First-principles data

Compound & Symmetry & System & Functional & Remark & Result \\
\hline
heavily antimony-doped germanium (Fd-3m, 3.12% of sites substituted, 1.4×10²¹ cm⁻³) & - & periodic array of neutral dopants, at the undoped r2SCAN lattice, no spin-orbit coupling, conduction band edge taken at L & HSE06 on r2SCAN geometries & this method missed its lab check; the band edge that is followed isn't the host's outermost in this method & theoretical doping-induced change in the separation of the host-like conduction and valence band edges -0.002 eV \\
near-interfacial (V_In + H) defect in the a-Al2O3/bixbyite In2O3(001) heterostructure & - & 3.7 Å into the bixbyite In2O3 from interface 1 & HISS & one site in one model; not checked against measurements & energy released on binding a free H atom, with the defect in charge state +1 both before and after 5.46 eV; energy released on binding a free H atom, with the defect in charge state 0 both before and after 4.55 eV; energy released on binding a free H atom, with the defect in charge state -1 both before and after 5.71 eV; energy released on binding a free H atom, with the defect in charge state -2 both before and after 5.73 eV; energy released on capturing an isolated hydrogen atom from vacuum (E_F − E_V = 0 in bixbyite In2O3) 6.62 eV; H binding energy relative to the gas-phase atom (positive when bound, E_F midway between the VBM and CBM of bixbyite In2O3) 5.11 eV \\
(100)-oriented Si slab with a 2×1 reconstruction and every dimer atom singly terminated by Cl & - & one impact of a neutral 25 eV Ar atom, incident along the normal, aimed at a point 0.1 Å from the highest Si atom, on a line that passes 0.75 Å from Cl 1.9 Å above the top and 0.10 Å from Si at the top, slab at 0 K & r2SCAN+rVV10 on r2SCAN geometries & not checked against measurements; a longer run might end differently; one trajectory, not a mean; too near zero to tell its sign & ΔE from the pre-impact slab and free projectile to the relaxed slab and everything that left it, at rest -0.02 eV \\
bare molybdenum(110) & - & reaction Hf(NMe2)4 → C8H23HfN4* + H* (by C-H scission; Hf(NMe2)4 = tetrakis(dimethylamido)hafnium) at a full inhibitor layer of bis(dimethylamino)dimethylsilane (bound by SiMe2(NMe2)2 → SiC6H17N2* + ½ H2; 2.0 per nm²), 1.54 nm² cell, gas at 10 Pa & transition-state theory on r2SCAN+rVV10 & not checked against measurements; an unconfirmed saddle; the inhibitors move aside, over an unknown barrier; with estimated vibrations & Arrhenius activation energy referenced to the adsorbed state at 250 °C 1.46 eV; log10 of the prefactor of the reaction from the adsorbed state in s⁻¹ at 250 °C 9.1; log10(k/s⁻¹) from the adsorbed state at 250 °C -5.0; log10 of the reaction probability per impingement at T = 250 °C -18.6 \\
InN & P63mc & perfect basal screw dislocation, Burgers vector 1/3⟨11-20⟩, line along ⟨11-20⟩, core structure: shuffle set, in the middle of a six-membered ring, dipole array with cores 17 Å apart & r2SCAN meta-GGA & not checked against measurements & (ΔV/V_bulk)_min of the atomic Voronoi cells at the core -2.2 %; maximum Voronoi volumetric strain of an atom in the core, relative to bulk 2.0 % \\
rutile-structured TiO2 with Ti-site Sn substitution (1 in 8 f.u.) & - & (110) film clamped to the lattice of IrO2, space group P1, the ideal rutile cell's axes a ≤ b & r2SCAN+rVV10 & this method missed its lab check; the cell is polar, so this may be a frozen ferroelectric's response; r2SCAN+rVV10 missed a lab check of how strain shifts anatase's soft mode; undoped rutile TiO2 comes out much too soft & soft phonon frequency for polarization along a 25 cm-1; soft-mode frequency along the b axis 25 cm-1; soft phonon frequency for polarization along c 92 cm-1; soft-mode fraction of the ionic dielectric constant along a 0.75; proportion of the ionic dielectric response along b arising from the soft phonon 0.75; fraction of the c-axis ionic permittivity due to the soft mode 0.21 \\
amorphous indium-zinc oxide (1:1 In:Zn) & - & O vacancy (charge +1; the missing O was bonded to 1 In and 3 Zn; nearest metals In at 1.7 Å, Zn at 2.2 Å, Zn at 2.4 Å, Zn at 2.9 Å and Zn at 3.3 Å) & HSE06 on r2SCAN geometries & not checked against measurements; a learned potential made the glass; it may ionize in a larger cell; this form is never the stable one in HSE06 & overall ESR hyperfine broadening from In, Ga and H nuclei (standard deviation σ) 400.6 mT; standard deviation of the full EPR spectrum due to In, Ga and H hyperfine splittings excluding the largest-contributing nucleus 8.8 mT; unpaired-spin participation ratio relative to the cell size (about 160 atoms) 0.044 \\
displacement of 3 H2O from aqueous [Ru(H2O)6]³⁺ by one C3H5NO2S²⁻ ion to form [Ru(C3H5NO2S)(H2O)3]⁺ & - & ligand, in any protonation state: L-cysteinate & ωB97M-V/SMD//B3LYP-D4 with no outer waters & this method missed its lab check; the method's mean absolute error on like measurements is 8.1 log units & base-10 logarithm of the binding constant K at 25 °C 60.3; standard Gibbs free energy of reaction at 25 °C -344.5 kJ mol⁻¹ \\
loss of one H atom from adsorbed SiH2F to the surface, forming SiHF* and H*, on Si-terminated TaSi2(10-12) & - & - & harmonic transition-state theory on optB88-vdW//rev-vdW-DF2 & the same calculation in rev-vdW-DF2 missed its lab check on barriers; the surface itself rearranges & log10 k_fwd (s⁻¹) at 200 °C 10.6; log10 k_fwd (s⁻¹) at 300 °C 11.0; log10 k_fwd (s⁻¹) at 400 °C 11.3; log10 of the reverse reaction rate per site in s⁻¹ at unit coverages and 300 °C 8.5 \\
lanthanum-doped zinc blende Al0.75Sc0.25N, 8.33 at.% on the cation sublattice & - & stress-free, one quasi-random Al32Sc12La4N48 cell & r2SCAN meta-GGA & not checked against measurements & relative energy (wurtzite phase = 0) 102.3 meV per formula unit \\
scandium-doped wurtzite GaN (25% of cation sites) & - & (0001) film at -3% biaxial strain, one quasi-random Ga36Sc12N48 cell & HSE06 on r2SCAN+rVV10 geometries & this method missed its lab check & theoretical band gap E_g (counting any defect levels) 3.90 eV \\
amorphous indium-gallium oxide (1:2 In:Ga) & - & O vacancy (charge +1; the missing O was bonded to 2 In and 2 Ga; nearest metals Ga at 1.7 Å, In at 2.0 Å, In at 2.4 Å, Ga at 2.5 Å and Ga at 3.4 Å) & r2SCAN meta-GGA & not checked against measurements; a learned potential made the glass; this form is never the stable one in HSE06 & overall ESR hyperfine broadening from In, Ga and H nuclei (standard deviation σ) 122.2 mT; standard deviation of the full EPR spectrum due to In, Ga and H hyperfine splittings excluding the largest-contributing nucleus 44.4 mT; unpaired-spin participation ratio relative to the cell size (about 180 atoms) 0.050 \\